DFT results

[r2SCAN] Ti9Ga2Al (space group P4/mmm): 3p orbital population per Al atom (occupied states) = 2.6, normalized first moment of the occupied Al 3p projected density of states about EF = -2.51 eV
[r2SCAN] Sr3TeO6 (space group R-3): 5s orbital population per Te atom (occupied states) = 0.7, VBM-referenced center of mass of the occupied Te 5s partial DOS = -8.45 eV, 5p orbital population per Te atom (occupied states) = 1.2, VBM-referenced center of mass of the occupied Te 5p partial DOS = -4.55 eV, 2p orbital population per O atom (occupied states) = 5.2, VBM-referenced center of mass of the occupied O 2p partial DOS = -1.66 eV
[r2SCAN+rVV10] Ba8Bi5S (space group I-4): 5p orbital population per Ba atom (occupied states) = 6.0, normalized first moment of the occupied Ba 5p projected density of states about EF = -13.45 eV, 6s orbital population per Bi atom (occupied states) = 1.8, normalized first moment of the occupied Bi 6s projected density of states about EF = -9.37 eV, 6p orbital population per Bi atom (occupied states) = 4.8, normalized first moment of the occupied Bi 6p projected density of states about EF = -0.83 eV
[r2SCAN+rVV10] Tl3Bi2ScS6 (space group C2/m): 6s orbital population per Tl atom (occupied states) = 1.9, VBM-referenced center of mass of the occupied Tl 6s partial DOS = -4.59 eV, 6p orbital population per Tl atom (occupied states) = 1.0, 6s orbital population per Bi atom (occupied states) = 2.0, VBM-referenced center of mass of the occupied Bi 6s partial DOS = -10.19 eV, 6p orbital population per Bi atom (occupied states) = 2.1
[r2SCAN+rVV10] C16H12N2NiO5 (space group P-1): 2p orbital population per N atom (occupied states) = 3.5, VBM-referenced center of mass of the occupied N 2p partial DOS = -5.13 eV, 1s orbital population per H atom (occupied states) = 0.6, VBM-referenced center of mass of the occupied H 1s partial DOS = -6.46 eV, 3d orbital population per Ni atom (occupied states) = 8.3, VBM-referenced center of mass of the occupied Ni 3d partial DOS = -1.49 eV
[r2SCAN+rVV10] KSn2Br5 (space group I4/mcm): 3p orbital population per K atom (occupied states) = 6.0, VBM-referenced center of mass of the occupied K 3p partial DOS = -12.62 eV, 5s orbital population per Sn atom (occupied states) = 1.9, VBM-referenced center of mass of the occupied Sn 5s partial DOS = -4.82 eV, 5p orbital population per Sn atom (occupied states) = 1.5, 4p orbital population per Br atom (occupied states) = 5.4
[r2SCAN] SrGaNpO6 (space group P-31c): 5f orbital population per Np atom (occupied states) = 3.5, VBM-referenced center of mass of the occupied Np 5f partial DOS = -1.85 eV, 2p orbital population per O atom (occupied states) = 4.7, VBM-referenced center of mass of the occupied O 2p partial DOS = -1.96 eV
[r2SCAN+U] Cs2TlVOF5 (space group I4mm): 3d orbital population per V atom (occupied states) = 2.9, VBM-referenced center of mass of the occupied V 3d partial DOS = -3.26 eV, 2p orbital population per O atom (occupied states) = 4.7, VBM-referenced center of mass of the occupied O 2p partial DOS = -3.04 eV, 2p orbital population per F atom (occupied states) = 5.7, VBM-referenced center of mass of the occupied F 2p partial DOS = -4.04 eV
[r2SCAN] Tb2RuGe2 (space group C2/m): 4p orbital population per Ge atom (occupied states) = 2.9, normalized first moment of the occupied Ge 4p projected density of states about EF = -2.95 eV
[r2SCAN] PdCu3Ga8 (space group Pm-3m): 4d orbital population per Pd atom (occupied states) = 9.2, normalized first moment of the occupied Pd 4d projected density of states about EF = -3.99 eV, 3d orbital population per Cu atom (occupied states) = 9.6, normalized first moment of the occupied Cu 3d projected density of states about EF = -3.96 eV, 4s orbital population per Ga atom (occupied states) = 1.1, normalized first moment of the occupied Ga 4s projected density of states about EF = -6.45 eV
[r2SCAN+rVV10] C30H26N8NiO4S6 (space group P-1): 2p orbital population per N atom (occupied states) = 2.8, VBM-referenced center of mass of the occupied N 2p partial DOS = -6.40 eV, 1s orbital population per H atom (occupied states) = 0.6, VBM-referenced center of mass of the occupied H 1s partial DOS = -7.02 eV, 3p orbital population per S atom (occupied states) = 4.0, VBM-referenced center of mass of the occupied S 3p partial DOS = -3.67 eV
[r2SCAN] Sr2Ag4In5 (space group Immm): 4d orbital population per Ag atom (occupied states) = 9.8, normalized first moment of the occupied Ag 4d projected density of states about EF = -5.11 eV, 5s orbital population per In atom (occupied states) = 1.3, normalized first moment of the occupied In 5s projected density of states about EF = -5.46 eV, 5p orbital population per In atom (occupied states) = 2.5, normalized first moment of the occupied In 5p projected density of states about EF = -2.58 eV
[r2SCAN] ZrTi3Pd12 (space group P4/mmm): 4d orbital population per Zr atom (occupied states) = 2.8, normalized first moment of the occupied Zr 4d projected density of states about EF = -3.87 eV, 3d orbital population per Ti atom (occupied states) = 2.7, normalized first moment of the occupied Ti 3d projected density of states about EF = -3.11 eV, 4d orbital population per Pd atom (occupied states) = 9.3, normalized first moment of the occupied Pd 4d projected density of states about EF = -3.88 eV
[r2SCAN+rVV10] Cs5SbS4F2 (space group Amm2): 5p orbital population per Cs atom (occupied states) = 6.0, VBM-referenced center of mass of the occupied Cs 5p partial DOS = -7.36 eV, 5s orbital population per Sb atom (occupied states) = 1.3, VBM-referenced center of mass of the occupied Sb 5s partial DOS = -10.07 eV, 5p orbital population per Sb atom (occupied states) = 2.5, VBM-referenced center of mass of the occupied Sb 5p partial DOS = -5.23 eV
[r2SCAN] Hf3ZrPd12 (space group P4/mmm): 5d orbital population per Hf atom (occupied states) = 2.7, normalized first moment of the occupied Hf 5d projected density of states about EF = -4.36 eV, 4d orbital population per Zr atom (occupied states) = 2.8, normalized first moment of the occupied Zr 4d projected density of states about EF = -4.23 eV, 4d orbital population per Pd atom (occupied states) = 9.2, normalized first moment of the occupied Pd 4d projected density of states about EF = -4.36 eV
[r2SCAN+rVV10] GdInBr6 (space group C2): 4p orbital population per Br atom (occupied states) = 5.3, VBM-referenced center of mass of the occupied Br 4p partial DOS = -1.30 eV
[r2SCAN] YSc3(BO3)4 (space group R32): 4d orbital population per Y atom (occupied states) = 1.0, VBM-referenced center of mass of the occupied Y 4d partial DOS = -3.04 eV, 3d orbital population per Sc atom (occupied states) = 1.1, VBM-referenced center of mass of the occupied Sc 3d partial DOS = -3.16 eV, 2p orbital population per B atom (occupied states) = 1.0, VBM-referenced center of mass of the occupied B 2p partial DOS = -4.43 eV
[r2SCAN] La2ScAg (space group P4mm): 5d orbital population per La atom (occupied states) = 2.4, normalized first moment of the occupied La 5d projected density of states about EF = -1.03 eV, 4f orbital population per La atom (occupied states) = 0.1, normalized first moment of the occupied La 4f projected density of states about EF = -0.68 eV, 3d orbital population per Sc atom (occupied states) = 1.7, normalized first moment of the occupied Sc 3d projected density of states about EF = -1.08 eV
[r2SCAN+rVV10] C17H13IN2O2Pd (space group P-1): 2p orbital population per C atom (occupied states) = 2.7, VBM-referenced center of mass of the occupied C 2p partial DOS = -5.30 eV, 2p orbital population per O atom (occupied states) = 4.6, VBM-referenced center of mass of the occupied O 2p partial DOS = -4.81 eV, 5p orbital population per I atom (occupied states) = 5.5, VBM-referenced center of mass of the occupied I 5p partial DOS = -1.06 eV
[r2SCAN+rVV10] InSb2S4Cl (space group C2/m): 3p orbital population per S atom (occupied states) = 4.6, VBM-referenced center of mass of the occupied S 3p partial DOS = -2.46 eV, 3p orbital population per Cl atom (occupied states) = 5.5, VBM-referenced center of mass of the occupied Cl 3p partial DOS = -2.86 eV
[r2SCAN] LaTa2Co9 (space group R-3m): 3d orbital population per Co atom (occupied states) = 7.7, normalized first moment of the occupied Co 3d projected density of states about EF = -2.66 eV
[r2SCAN+rVV10] NaCuScTe3 (space group P2_1/m): 5p orbital population per Te atom (occupied states) = 4.7, normalized first moment of the occupied Te 5p projected density of states about EF = -2.17 eV
[r2SCAN] Mg2NiAu4 (space group I4/mmm): 3d orbital population per Ni atom (occupied states) = 9.0, normalized first moment of the occupied Ni 3d projected density of states about EF = -1.33 eV, 5d orbital population per Au atom (occupied states) = 9.8, normalized first moment of the occupied Au 5d projected density of states about EF = -4.96 eV
[r2SCAN] LaYCu2Ge2 (space group P-3m1): 3d orbital population per Cu atom (occupied states) = 9.7, normalized first moment of the occupied Cu 3d projected density of states about EF = -3.41 eV, 4s orbital population per Ge atom (occupied states) = 1.4, normalized first moment of the occupied Ge 4s projected density of states about EF = -8.79 eV, 4p orbital population per Ge atom (occupied states) = 3.4, normalized first moment of the occupied Ge 4p projected density of states about EF = -2.46 eV
[r2SCAN+U] Rb2PbCoO4 (space group I-4): 3d orbital population per Co atom (occupied states) = 7.1, VBM-referenced center of mass of the occupied Co 3d partial DOS = -2.85 eV, 2p orbital population per O atom (occupied states) = 5.1, VBM-referenced center of mass of the occupied O 2p partial DOS = -2.55 eV
[r2SCAN] Ca2Ir2GaSn3 (space group Cm): 5s orbital population per Sn atom (occupied states) = 1.5, normalized first moment of the occupied Sn 5s projected density of states about EF = -7.72 eV, 5p orbital population per Sn atom (occupied states) = 2.9, normalized first moment of the occupied Sn 5p projected density of states about EF = -3.25 eV
[r2SCAN] AgAl11O17 (space group Cmcm): 4d orbital population per Ag atom (occupied states) = 10, VBM-referenced center of mass of the occupied Ag 4d partial DOS = -0.97 eV, 3p orbital population per Al atom (occupied states) = 0.7, VBM-referenced center of mass of the occupied Al 3p partial DOS = -4.17 eV, 2p orbital population per O atom (occupied states) = 5.2, VBM-referenced center of mass of the occupied O 2p partial DOS = -3.07 eV
[r2SCAN+rVV10] CsYCdS3 (space group Cmcm): 5p orbital population per Cs atom (occupied states) = 6.0, VBM-referenced center of mass of the occupied Cs 5p partial DOS = -7.50 eV, 4d orbital population per Y atom (occupied states) = 1.8, 4d orbital population per Cd atom (occupied states) = 10, VBM-referenced center of mass of the occupied Cd 4d partial DOS = -7.70 eV, 3p orbital population per S atom (occupied states) = 5.0
[r2SCAN] V6PdSn (space group Pm-3): 5p orbital population per Sn atom (occupied states) = 3.2, normalized first moment of the occupied Sn 5p projected density of states about EF = -3.69 eV
[r2SCAN] La4Pt9Al24 (space group P-1): 3p orbital population per Al atom (occupied states) = 2.1, normalized first moment of the occupied Al 3p projected density of states about EF = -3.69 eV
[r2SCAN] La2YAg2 (space group P2_1/m): 5d orbital population per La atom (occupied states) = 2.4, normalized first moment of the occupied La 5d projected density of states about EF = -1.13 eV, 4f orbital population per La atom (occupied states) = 0.1, normalized first moment of the occupied La 4f projected density of states about EF = -0.95 eV, 4d orbital population per Y atom (occupied states) = 2.0, normalized first moment of the occupied Y 4d projected density of states about EF = -1.48 eV
[r2SCAN] Tl2Cu2SnS4 (space group Ibam): 6s orbital population per Tl atom (occupied states) = 1.9, VBM-referenced center of mass of the occupied Tl 6s partial DOS = -5.20 eV, 6p orbital population per Tl atom (occupied states) = 0.9, 3d orbital population per Cu atom (occupied states) = 9.8, VBM-referenced center of mass of the occupied Cu 3d partial DOS = -1.75 eV, 5s orbital population per Sn atom (occupied states) = 1.2